DFT results

PdPb4 in Ccce; LAK (remark: doubtful: it includes the strain energy of another functional's geometry); enthalpy of formation 0.0 eV/atom
W3Mo in P2/m; DFT (PBEsol); mass per unit volume 17.23 g/cm³; average nearest-neighbor distance 2.722 Å; lattice parameter c 5.217 Å; lattice parameter β (conventional cell) 100.1 deg; mean separation ⟨d⟩ between molybdenum and its 8 closest neighbors 2.726 Å
TiCrNi2Sb2 in R3m; DFT (PBEsol); net spin moment 0.7 μ_B/atom
Ru4Ir2CoNi in P4/mmm, 1 + 1 superlattice; DFT (LDA); average DOS within approximately ±0.4 eV of the Fermi level 1.329 states/eV per atom
CdHgZn2S2Se2 in P3m1, 1 + 1 superlattice; PET-OMAD-S (machine-learned potential); average volume per atom 24 Å³ per atom
rhombohedral perovskite BiAlO3; DFT (PBE); enthalpy of formation -2.1 eV/atom
SrTl2 in P63/mmc; PW91+U; average DOS within approximately ±0.4 eV of the Fermi level 0.293 states/eV per atom
MnFeCo2Pd2Ni2 in Pmmm, 1 + 1 superlattice; DFT (PBE); average DOS within approximately ±0.4 eV of the Fermi level 0.917 states/eV per atom; spin polarization near the Fermi level -35.26 %; largest local spin magnetic moment μ_spin 3.209 μ_B